{"formula": "ordered Cs1.5K0.5AuSb", "sg": "Pm", "xc": "r2SCAN + SOC", "valence-band spin splitting Δv [meV]": 12, "valence-band spin-splitting coefficient α [eV Å]": 0.13, "conduction-electron spin splitting [meV]": 6, "spin-splitting strength α in the conduction band [eV Å]": 0.16}
{"formula": "C6H2N3O7Tl", "sg": "P21/c", "xc": "r2SCAN + SOC", "valence-band spin splitting Δv [meV]": 0.00, "valence-band spin-splitting coefficient α [eV Å]": 0.00, "conduction-electron spin splitting [meV]": 0.00, "spin-splitting strength α in the conduction band [eV Å]": 0.00}
{"formula": "Ca5 O15 Ta4", "sg": "P-3c1", "xc": "r2SCAN + SOC", "valence-band spin splitting Δv [meV]": 0.00, "valence-band spin-splitting coefficient α [eV Å]": 0.00, "conduction-electron spin splitting [meV]": 0.00, "spin-splitting strength α in the conduction band [eV Å]": 0.00}
{"formula": "C5H5BrCuIN2", "sg": "P21/c", "xc": "r2SCAN + SOC", "valence-band spin splitting Δv [meV]": 0.00, "valence-band spin-splitting coefficient α [eV Å]": 0.00, "conduction-electron spin splitting [meV]": 0.00, "spin-splitting strength α in the conduction band [eV Å]": 0.00}
{"formula": "Ga2 I3 In1", "sg": "I4/mmm", "xc": "r2SCAN + SOC", "valence-band spin splitting Δv [meV]": 0.00, "valence-band spin-splitting coefficient α [eV Å]": 0.00, "conduction-electron spin splitting [meV]": 0.00, "spin-splitting strength α in the conduction band [eV Å]": 0.00}
{"formula": "Cr2 La1 O8 Rb1", "sg": "P4/nnc", "xc": "r2SCAN + SOC", "valence-band spin splitting Δv [meV]": 0.00, "valence-band spin-splitting coefficient α [eV Å]": 0.00, "conduction-electron spin splitting [meV]": 0.00, "spin-splitting strength α in the conduction band [eV Å]": 0.00}
{"formula": "C16H22N2", "sg": "P-1", "xc": "r2SCAN + SOC", "valence-band spin splitting Δv [meV]": 0.00, "valence-band spin-splitting coefficient α [eV Å]": 0.00, "conduction-electron spin splitting [meV]": 0.00, "spin-splitting strength α in the conduction band [eV Å]": 0.00}
{"formula": "C11H14BrNO3", "sg": "P21", "xc": "r2SCAN + SOC", "valence-band spin splitting Δv [meV]": 12, "conduction-electron spin splitting [meV]": 5}
{"formula": "Cu1 Na1 S1 Se2 Zr1", "sg": "Cmcm", "xc": "r2SCAN + SOC", "valence-band spin splitting Δv [meV]": 0.00, "valence-band spin-splitting coefficient α [eV Å]": 0.00, "conduction-electron spin splitting [meV]": 0.00, "spin-splitting strength α in the conduction band [eV Å]": 0.00}
{"formula": "Fr4TlBr5", "sg": "I4", "xc": "r2SCAN + SOC", "valence-band spin splitting Δv [meV]": 1, "conduction-electron spin splitting [meV]": 1}
{"formula": "Ca1 P6 Pt4", "sg": "C2/c", "xc": "r2SCAN + SOC", "valence-band spin splitting Δv [meV]": 0.00, "valence-band spin-splitting coefficient α [eV Å]": 0.00, "conduction-electron spin splitting [meV]": 0.00, "spin-splitting strength α in the conduction band [eV Å]": 0.00}
{"formula": "Ba1 I1 In1 O6", "sg": "P312", "xc": "r2SCAN + SOC", "valence-band spin splitting Δv [meV]": 10, "conduction-electron spin splitting [meV]": 0.00}
{"formula": "Bi4 O7 Pd1", "sg": "C2/m", "xc": "r2SCAN + SOC", "valence-band spin splitting Δv [meV]": 0.00, "valence-band spin-splitting coefficient α [eV Å]": 0.00, "conduction-electron spin splitting [meV]": 0.00, "spin-splitting strength α in the conduction band [eV Å]": 0.00}
{"formula": "Cl6 Cs1 In1 Pb1", "sg": "P312", "xc": "r2SCAN + SOC", "valence-band spin splitting Δv [meV]": 19, "conduction-electron spin splitting [meV]": 0.00}
{"formula": "Cs3SrCd2Cl9", "sg": "P-3m1", "xc": "r2SCAN + SOC", "valence-band spin splitting Δv [meV]": 0.00, "valence-band spin-splitting coefficient α [eV Å]": 0.00, "conduction-electron spin splitting [meV]": 0.00, "spin-splitting strength α in the conduction band [eV Å]": 0.00}
{"formula": "La1 Pb2 S4 Tl1", "sg": "P2/m", "xc": "r2SCAN + SOC", "valence-band spin splitting Δv [meV]": 0.00, "valence-band spin-splitting coefficient α [eV Å]": 0.00, "conduction-electron spin splitting [meV]": 0.00, "spin-splitting strength α in the conduction band [eV Å]": 0.00}
{"formula": "Bi2 Na3 Sb1 Sr3", "sg": "P-62m", "xc": "r2SCAN + SOC", "valence-band spin splitting Δv [meV]": 0.00, "conduction-electron spin splitting [meV]": 0.00}
{"formula": "Ag1 S2 Sc1", "sg": "P-3m1", "xc": "r2SCAN + SOC", "valence-band spin splitting Δv [meV]": 0.00, "valence-band spin-splitting coefficient α [eV Å]": 0.00, "conduction-electron spin splitting [meV]": 0.00, "spin-splitting strength α in the conduction band [eV Å]": 0.00}
{"formula": "Fr2 Ni1 Se2", "sg": "Immm", "xc": "r2SCAN + SOC", "valence-band spin splitting Δv [meV]": 0.00, "valence-band spin-splitting coefficient α [eV Å]": 0.00, "conduction-electron spin splitting [meV]": 0.00, "spin-splitting strength α in the conduction band [eV Å]": 0.00}
{"formula": "cesium hexafluorozirconate", "sg": "P-3m1", "xc": "r2SCAN + SOC", "valence-band spin splitting Δv [meV]": 0.00, "valence-band spin-splitting coefficient α [eV Å]": 0.00, "CB split-off energy [eV]": 0.092, "conduction-electron spin splitting [meV]": 0.00, "spin-splitting strength α in the conduction band [eV Å]": 0.00}
{"formula": "Ce1 Cl8 Li2 Sr1", "sg": "P2/m", "xc": "r2SCAN + SOC", "valence-band spin splitting Δv [meV]": 0.00, "valence-band spin-splitting coefficient α [eV Å]": 0.00, "conduction-electron spin splitting [meV]": 0.00, "spin-splitting strength α in the conduction band [eV Å]": 0.00}
{"formula": "C2H6K3O8P", "sg": "P-1", "xc": "r2SCAN + SOC", "valence-band spin splitting Δv [meV]": 0.00, "valence-band spin-splitting coefficient α [eV Å]": 0.00, "conduction-electron spin splitting [meV]": 0.00, "spin-splitting strength α in the conduction band [eV Å]": 0.00}
{"formula": "Ag1 As1 Ca1 O4", "sg": "I-4", "xc": "r2SCAN + SOC", "valence-band spin splitting Δv [meV]": 3, "valence-band spin-splitting coefficient α [eV Å]": 0.05, "conduction-electron spin splitting [meV]": 0.00}
{"formula": "Ba1 F6 Sr2", "sg": "I4/mmm", "xc": "r2SCAN + SOC", "valence-band spin splitting Δv [meV]": 0.00, "valence-band spin-splitting coefficient α [eV Å]": 0.00, "conduction-electron spin splitting [meV]": 0.00, "spin-splitting strength α in the conduction band [eV Å]": 0.00}